Simulation summary

With r²SCAN+rVV10//rev-vdW-DF2, we obtain for the reaction HCl* → Cl* + H* on Si-terminated ZrSi2(021) (axes c < a < b) (remark: the same calculation in rev-vdW-DF2 missed its lab check; the saddle is mainly another motion than the bond's breaking) an activation barrier from the adsorbed reactant of 0.05 eV and an energy of the transition state relative to the gas-phase reactant of -0.19 eV. Calculations on the electron-induced dipolar dissociation of gaseous CoHCl2 into Cl⁻ and rearranged CoHCl⁺ with r²SCAN-D4//ωB97X-D3(BJ) (remark: not checked against measurements) yield a thermochemical threshold energy at 0 K of 8.51 eV. Calculations on a pair made of a nitrogen dopant on an oxygen site and an aluminum dopant on a hafnium site (N(O)–Al(Hf)) in polar orthorhombic hafnium oxide in Pca21 (lowest-energy structure taken separately for each charge) with DFT (r2SCAN) (remark: the supercell may bias an open shell's anisotropy; not checked against measurements) yield a lowest principal value of the elastic dipole (positive if it expands the crystal) (charge +3, Fermi level at the valence band top) of -0.7 eV, a middle principal value of the elastic dipole (positive if it expands the crystal) (charge +3, Fermi level at the valence band top) of 2.6 eV and a highest principal value of the elastic dipole (positive if it expands the crystal) (charge +3, Fermi level at the valence band top) of 7.6 eV. Calculations on trimethylaluminium adsorbed on a full inhibitor layer of (dimethylamino)trimethylsilane (bound by SiMe3(NMe2) → SiC5H14N* + ½ H2; 2.0 per nm²) on pristine W(110) (1.48 nm² supercell) with r²SCAN+rVV10 yield a shortest distance from the molecule's Al to an inhibitor's C of 2.67 Å, a height of the precursor's Al above the undisturbed layer's top heavy atom of 1.5 Å and a net Bader charge of the adsorbed molecule of -0.01 e.